Computed values

Q: What does r2SCAN meta-GGA give for the (11-20) facet of rhombohedral AgPdPtB (space group R3m, No. 160) (7.7 Å slab)?
A: The mean distance to the closest neighbouring atom is 2.236 Å, the vertical distance between the film's topmost and bottommost nuclei is 6.251 Å and the smallest interatomic separation is 2.003 Å.

Task: estimate the r2SCAN+rVV10 result for a freestanding sheet of monoclinic ZrHfS2Te2 (space group P2/m, No. 10) (2 layers thick).
Answer: mean distance to the closest neighbouring atom 2.653 Å, z_max − z_min of the atomic positions 10.29 Å and mean interlayer spacing ⟨d⟩ 6.523 Å

Q: What does r2SCAN meta-GGA give for the (001) facet of monoclinic Ir2O2F3 (space group C2/c, No. 15) (8.1 Å slab)?
A: The mean distance to the closest neighbouring atom is 1.952 Å, the vertical distance between the film's topmost and bottommost nuclei is 8.059 Å and the smallest interatomic separation is 1.857 Å.

Task: estimate the DFT (PBEsol) result for the (001) facet of orthorhombic SnMnCs2Te4 (space group Fddd, No. 70) (12.7 Å slab).
Answer: mean distance to the closest neighbouring atom 3.012 Å, vertical distance between the film's topmost and bottommost nuclei 9.519 Å and smallest interatomic separation 2.717 Å

Task: estimate the r2SCAN meta-GGA result for the (101) facet of tetragonal Ga4CuAg (space group P4/mmm, No. 123) (10.2 Å slab).
Answer: mean distance to the closest neighbouring atom 2.492 Å, vertical distance between the film's topmost and bottommost nuclei 8.409 Å and smallest interatomic separation 2.432 Å

Q: What does DFT (PBEsol) give for a (110) thin film of CoMo4Ta5 (thickness of about 9 Å, with substitution of the outermost Co by Ru)?
A: The mean distance to the closest neighbouring atom is 2.663 Å, the z_max − z_min of the atomic positions is 6.761 Å and the substituent–host nearest-neighbor distance in the film is 2.535 Å.

Task: estimate the r2SCAN+rVV10 result for a freestanding sheet of monoclinic SnGeSSe (space group P2_1/m, No. 11) (2 layers thick).
Answer: mean distance to the closest neighbouring atom 2.518 Å, z_max − z_min of the atomic positions 19.33 Å and mean interlayer spacing ⟨d⟩ 11.17 Å

Task: estimate the r2SCAN meta-GGA result for the (100) facet of orthorhombic WNbB (space group Cmcm, No. 63) (4.9 Å slab).
Answer: mean distance to the closest neighbouring atom 2.190 Å, vertical distance between the film's topmost and bottommost nuclei 3.153 Å and smallest interatomic separation 1.790 Å

Q: What does HSE06 hybrid DFT give for the (11-20) surface of NaAcTe2 (space group R-3m) (7.1 Å film)?
A: The mean distance to the closest neighbouring atom is 3.196 Å, the vertical distance between the film's topmost and bottommost nuclei is 4.797 Å and the smallest interatomic separation is 3.149 Å.

Task: estimate the HSE06 hybrid DFT result for the (110) facet of tetragonal AuCs5Br4 (space group I4/mmm, No. 139) (14.4 Å slab).
Answer: mean distance to the closest neighbouring atom 3.643 Å, vertical distance between the film's topmost and bottommost nuclei 11.19 Å and smallest interatomic separation 3.622 Å

Q: What does r2SCAN meta-GGA give for the (001) facet of monoclinic GaPt2Si (space group P2_1/m, No. 11) (18.7 Å slab)?
A: The mean distance to the closest neighbouring atom is 2.440 Å, the vertical distance between the film's topmost and bottommost nuclei is 17.52 Å and the smallest interatomic separation is 2.383 Å.

Task: estimate the r2SCAN meta-GGA result for the (100) facet of monoclinic CuIr (space group C2/m, No. 12) (4.3 Å slab).
Answer: mean distance to the closest neighbouring atom 2.569 Å, vertical distance between the film's topmost and bottommost nuclei 2.264 Å and smallest interatomic separation 2.522 Å

Q: What does r2SCAN meta-GGA give for the (110) facet of orthorhombic LaCa3Ge2 (space group Pmc2_1, No. 26) (4.2 Å slab)?
A: The mean distance to the closest neighbouring atom is 2.948 Å, the vertical distance between the film's topmost and bottommost nuclei is 3.235 Å and the smallest interatomic separation is 2.877 Å.

Q: What does r2SCAN meta-GGA give for the (0001) facet of hexagonal InPd3 (space group P6_3/mmc, No. 194) (20.4 Å slab)?
A: The mean distance to the closest neighbouring atom is 2.799 Å, the vertical distance between the film's topmost and bottommost nuclei is 18.28 Å and the smallest interatomic separation is 2.783 Å.

Q: What does HSE06 hybrid DFT give for the (110) facet of cubic SrBa2SeO6 (space group Fm-3m, No. 225) (5.9 Å slab)?
A: The mean distance to the closest neighbouring atom is 2.020 Å, the vertical distance between the film's topmost and bottommost nuclei is 4.783 Å and the smallest interatomic separation is 1.718 Å.

Task: estimate the r2SCAN meta-GGA result for the (10-10) facet of trigonal WTaN (space group P31m, No. 157) (13.5 Å slab).
Answer: mean distance to the closest neighbouring atom 2.072 Å, vertical distance between the film's topmost and bottommost nuclei 11.98 Å and smallest interatomic separation 1.979 Å

Q: What does r2SCAN meta-GGA give for the (010) surface of ZrTiMo2C4 (space group C2/m) (7.7 Å film)?
A: The mean distance to the closest neighbouring atom is 2.053 Å, the vertical distance between the film's topmost and bottommost nuclei is 6.279 Å and the smallest interatomic separation is 1.957 Å.

Q: What does r2SCAN+D3(BJ) give for a freestanding sheet of monoclinic ReMo4S9Te (space group Cm, No. 8) (1-layer)?
A: The mean distance to the closest neighbouring atom is 2.411 Å, the z_max − z_min of the atomic positions is 3.618 Å, the a is 3.239 Å and the unit-cell parameter b is 27.67 Å.

Task: estimate the r2SCAN meta-GGA result for the (10-10) facet of trigonal Ga2Au2MgSr (space group P-3m1, No. 164) (15.4 Å slab).
Answer: mean distance to the closest neighbouring atom 2.731 Å, vertical distance between the film's topmost and bottommost nuclei 14.36 Å and smallest interatomic separation 2.496 Å

Q: What does r2SCAN+rVV10 give for a freestanding sheet of CdCl2-type CoCl2 (space group R-3m, No. 166) (2 layers thick)?
A: The mean distance to the closest neighbouring atom is 2.427 Å, the z_max − z_min of the atomic positions is 8.412 Å and the mean interlayer spacing ⟨d⟩ is 5.752 Å.

Task: estimate the r2SCAN meta-GGA result for the (10-11) surface of Ir3Cu2 (space group R-3m) (9.2 Å film).
Answer: mean distance to the closest neighbouring atom 2.544 Å, vertical distance between the film's topmost and bottommost nuclei 8.218 Å and smallest interatomic separation 2.497 Å

Q: What does r2SCAN meta-GGA give for the (110) facet of tetragonal GaRhO4 (space group I4_1md, No. 109) (11.2 Å slab)?
A: The mean distance to the closest neighbouring atom is 1.895 Å, the vertical distance between the film's topmost and bottommost nuclei is 10.94 Å and the smallest interatomic separation is 1.824 Å.

Task: estimate the r2SCAN meta-GGA result for the (001) facet of orthorhombic Nb2Ti (space group Cmcm, No. 63) (9.5 Å slab).
Answer: mean distance to the closest neighbouring atom 2.712 Å, vertical distance between the film's topmost and bottommost nuclei 7.191 Å and smallest interatomic separation 2.640 Å

Q: What does r2SCAN meta-GGA give for the (110) facet of monoclinic InCuY4 (space group P2_1/m, No. 11) (8.3 Å slab)?
A: The mean distance to the closest neighbouring atom is 2.883 Å, the vertical distance between the film's topmost and bottommost nuclei is 7.085 Å and the smallest interatomic separation is 2.677 Å.